ordinary In-O bond in the near-interface region of a-SiO2 on a-InGaZnO4, model 2, 0.4 Å into the amorphous SiO2 from interface 1, total charge 0, reaction: In-O + H2O → In-OH + H-O
functional: RPBE
remark: one path at one site in one model; the bonds that change differ from those named; an end point may not be fully relaxed; the start differs between HSE06 and r2SCAN; not checked against measurements
forward energy barrier: 1.31 eV

Si DB backed by three C atoms near the 4H-SiC(11-20)/SiO2 interface, 0.8 Å into the 4H-SiC from interface 2, total charge +1, reaction: Si-H + H in a bond of the channel → bare Si + H2
functional: HISS
remark: one path at one site in one model; an end point may not be fully relaxed; a higher saddle may be missing; more than one step, with one saddle converged; the path dips below its start; the same calculation in HSE06 missed its lab check
forward energy barrier: 0.92 eV

N dangling bond bonded to three Ga, close to the interface of Si3N4 on polar GaN faces, 0.8 Å into the GaN from interface 2, the N face, (000-1), of GaN against Si3N4, total charge 0, reaction: N-H → bare N + H on a nearby anion
functional: HSE06
remark: one path at one site in one model; not checked against measurements
forward energy barrier: 0.80 eV
reverse energy barrier: 0.67 eV
energy difference between final and initial states, E_f − E_i: 0.13 eV

Si(110)/SiO2 interface, Si dangling bond (backed by three Si, a centre of the Pb family) near the interface, 0.9 Å into the Si from interface 1, total charge 0, reaction: Si• + HF → Si-F + H
functional: r2SCAN
remark: one path at one site in one model; the released atom ends up bonded, not free; not checked against measurements
forward energy barrier: 1.03 eV
reverse energy barrier: 1.23 eV
energy difference between final and initial states, E_f − E_i: -0.20 eV

an O vacancy near the interface of SiO2 on Si0.75Ge0.25(001) strained to Si, 5.7 Å into the amorphous SiO2 from interface 1, total charge 0, reaction: Si-Si + H2O → Si-OH + H-Si
functional: r2SCAN
remark: one path at one site in one model; not checked against measurements
forward energy barrier: 1.41 eV
reverse energy barrier: 3.16 eV
energy difference between final and initial states, E_f − E_i: -1.75 eV

three-coordinate Si site (bonded to 2 Si and 1 O) close to the interface in the Si(001)/nitrided SiO2 IL/HfO2 stack, 0.4 Å into the Si from interface 4, the lower (001) face of Si against SiO2, total charge 0, reaction: Si• + H2 → Si-H + H
functional: r2SCAN
remark: one path at one site in one model; the released atom ends up bonded, not free; more than one step, with one saddle converged; the same calculation in HSE06 missed its lab check
forward energy barrier: 0.96 eV

oxygen atom at a regular site near the amorphous HfO2/amorphous In2O3 interface, 4.2 Å into the amorphous In2O3 from interface 2, total charge +1, reaction: O-H → H on another O, sought towards the channel's middle
functional: HISS
remark: one path at one site in one model; an end point may not be fully relaxed; may include a change elsewhere in the stack; the reactants have a lower arrangement; not checked against measurements
forward energy barrier: 0.43 eV
energy difference between final and initial states, E_f − E_i: -0.04 eV

Si(001)/Si4O5N2 interface, Si dangling bond (backed by three Si, a model of the Pb1 centre) near the interface, 1.0 Å into the Si from interface 2, total charge 0, reaction: Si-H + H′2 → Si-H′ + HH′
functional: RPBE
remark: one path at one site in one model; an end point may not be fully relaxed; the same calculation in HSE06 missed its lab check
forward energy barrier: 3.03 eV
reverse energy barrier: 3.04 eV
energy difference between final and initial states, E_f − E_i: 0.00 eV

dangling Ge orbital (three Ge back-bond partners) close to the boundary between a nitrided GeO2 dielectric and (001)-oriented Ge, 0.9 Å into the Ge from interface 1, total charge 0, reaction: Ge• + H2 → Ge-H + H
functional: HSE06
remark: one path at one site in one model; the released atom ends up bonded, not free; not checked against measurements
forward energy barrier: 0.96 eV